Computed values

When a Nb atom occupying a Ti lattice site in HfTi$_{2}$B$_{4}$ (Immm) (1 in every 10 substituted) is calculated with rVV10 (remark: doubtful: it includes the strain energy of another functional's geometry), the substitution energy E$_{sub}$ is 0.04 eV.
We ran GGA-PBEsol on an Al atom occupying a Cr lattice site in Cr$_{2}$GaN MAX phase (1 in every 16 substituted) (remark: doubtful) and found that its lattice parameter a is 2.875 Å, its c-axis length is 12.25 Å, its mean dopant–neighbour distance over the 3 closest atoms is 1.973 Å and its lattice volume change on a per-atom basis is 1.652 %.
When the (11$\bar{2}$0) face of Tl$_{2}$GeF$_{6}$ (thallium hexafluorogermanate) (P$\bar{3}$m1) (11.6 Å thick layer) is calculated with LDA, the electron affinity χ is 3.21 eV.
We ran GGA-PBEsol on a thin (11$\bar{2}$0)-oriented layer of BaLa$_{3}$ (≈11 Å thick, Ba → Ca substitution at the outermost Ba sites) and found that its calculated E$_{gap}$ is 0.00 eV.
When the (110) surface of InAlAsSb (Pmn21) (7.5 Å film) is calculated with SCAN+rVV10, the ionisation energy is 5.17 eV.
When NiC$_{4}$N$_{2}$H$_{8}$O$_{4}$ (C2/m) is calculated with r²SCAN, the hole effective mass m$_{h}$* harmonically averaged over directions is 1.403 m_0 and the largest local spin magnetic moment μ$_{spin}$ is 1.677 μB.
When a neutral Si monovacancy (site 5 of 6) in GeSi$_{5}$ (C2) (48-atom cell, Ge-rich growth conditions) is calculated with r²SCAN, the formation enthalpy is 3.78 eV.
We ran MS-B86bl on a Ta atom occupying a Sc lattice site in Sc$_{2}$Pd$_{8}$Te (P4/mmm) (1 in every 6 substituted) (remark: doubtful: it includes the strain energy of another functional's geometry) and found that its substitution energy E$_{sub}$ is 1.46 eV.
When a neutral Ag monovacancy (next to 1 O and 1 S) in Ag$_{2}$In$_{2}$SO$_{3}$ (Pm) (32-atom supercell, referenced to the pure elements) is calculated with r²SCAN (remark: doubtful: it includes the strain energy of another functional's geometry), the formation enthalpy is 0.47 eV.
We ran GGA-PBEsol on W2TiVO8 (Imm2) and found that its frequency of the lowest Γ-point optical mode (negative values denote imaginary frequencies) is 131.7 cm⁻¹.
When P substituting for N (next to 6 Al) in YSc2Al3N6 (P-3m1) (1 in 24) is calculated with HSE (remark: doubtful: it includes the strain energy of another functional's geometry), the substitution energy E$_{sub}$ is 3.62 eV.
We ran r2SCAN+D3(BJ) on HfSn$_{4}$S$_{3}$Se$_{7}$ (P3m1) and found that its lattice parameter a is 3.761 Å and its c-axis length is 30.69 Å.
We ran r²SCAN on the (311) surface of BaB6 (Pm-3m) (5.1 Å film) and found that its surface energy per unit area is 2.15 J/m².
When a (010)-oriented Sr$_{2}$ZrSnO$_{6}$ surface (P2$_{1}$/c) (11.5 Å thick layer) is calculated with GGA-PBEsol, the ionisation energy is 6.00 eV.
We ran GGA-PBEsol on a (010)-oriented V$_{2}$Rh$_{3}$ surface (Immm) (3.6 Å thick layer) and found that its surface energy per unit area is 2.48 J/m².
We ran HSE on a Zr atom occupying a Ti lattice site (site 2 of 4) in Ti$_{7}$C$_{3}$N$_{4}$ (R$\bar{3}$m) (14.3% Zr substitution) and found that its electronic density of states near the Fermi level (within about 0.4 eV) is 0.245 states/eV per atom.
When a Cd atom occupying a Cu lattice site (site 2 of 5) in Co$_{3}$Ag$_{4}$Cu$_{5}$ (P3m1) (20% Cd substitution) is calculated with TM, the electronic density of states near the Fermi level (within about 0.4 eV) is 0.534 states/eV per atom, the spin polarization ratio near the Fermi energy is -45.55 % and the largest local spin magnetic moment μ$_{spin}$ is 1.783 μB.
When In$_{2}$TiFCl$_{4}$ (P4/mmm) is calculated with HSE, the net magnetic moment μ is 0.12 μB/atom.
When AgCuAlInTe$_{4}$ (I$\bar{4}$) is calculated with rSCAN (remark: doubtful: it includes the strain energy of another functional's geometry), the E$_{mix}$ (ref. AgCuAl$_{2}$Te$_{4}$ and AgCuIn$_{2}$Te$_{4}$, both I$\bar{4}$2m) is -2.795 meV per atom.
When a (100)-oriented NaAlSe$_{2}$ surface (I4/mcm) (15.1 Å thick layer) is calculated with optB86b-vdW (remark: doubtful: it includes the strain energy of another functional's geometry), the surface energy per unit area is 0.33 J/m².
We ran HSE on a (100)-oriented Ta$_{3}$Ge$_{2}$ surface (P4/mbm) (10.2 Å thick layer) and found that its calculated E$_{gap}$ is 0.00 eV.
When a (10-11) film of SiO2 (about 14 Å thick) is calculated with HISS, the calculated E$_{gap}$ is 4.88 eV.
We ran GGA-PBEsol on a (110)-oriented MgScZr$_{2}$ surface (P4mm) (4.5 Å thick layer) and found that its surface energy per unit area is 1.34 J/m².
When Zr3PtCu2Al3 (P-62m) is calculated with EAM (force field) (remark: doubtful: it relaxed to a cell whose proportions differ from the given one's by over 8%), the mean atomic volume is 17.2 Å³/atom.
We ran r2SCAN+SOC on a (100)-oriented Ag$_{4}$Zn$_{5}$ surface (I4/mmm) (12.4 Å thick layer) and found that its electronic density of states near the Fermi level (within about 0.2 eV) is 0.273 states/eV per atom.
When the (110) surface of Sc5Co2 (C2/c) (10.8 Å film) is calculated with PET-OMat-S (machine-learned potential), the surface energy per unit area is 1.21 J/m².
We ran LDA on the (11-20) surface of Np2NSb (R-3m) (8.3 Å film) (remark: doubtful: it includes the strain energy of another functional's geometry) and found that its surface energy per unit area is 1.40 J/m².
We ran GGA-PBEsol on a Sb atom occupying a Po lattice site in Ra$_{2}$CuPoO$_{6}$ (Fm$\bar{3}$m) (1 in every 4 substituted) (remark: doubtful) and found that its substitution energy E$_{sub}$ is -1.41 eV.
We ran rev-vdW-DF2 on a two-dimensional (2D) nanosheet of MoReS$_{4}$ (Pm) (2 monolayers) and found that its electron affinity χ is 4.39 eV.
We ran LDA on AlBP$_{2}$ (Pmn2$_{1}$) (remark: doubtful: it includes the strain energy of another functional's geometry) and found that its formation energy per atom is -0.29 eV per atom.
When TiNiGe$_{2}$ (P4/nmm) is calculated with r²SCAN, the formation energy per atom is -0.44 eV per atom.
When a sheet of NbCoTe2 (P3m1) (3 layers) is calculated with PET-OMat-S+D3(BJ) (machine-learned potential), the cleavage energy E$_{cl}$ is 0.60 J/m².